First-principles data

Compound	Space group	Case	Theory	Remark	Result
BiSb3Se3Te3	R3m	(001) plane strained biaxially by +2.4%	DFT-HSE06	doubtful: the step to a band edge, which was taken from another method's bands, may not hold here	calculated bandgap energy 0.2 eV
BaHF	F-43m	-	GW (G0W0 from PBE)	-	calculated direct band gap 6.392 eV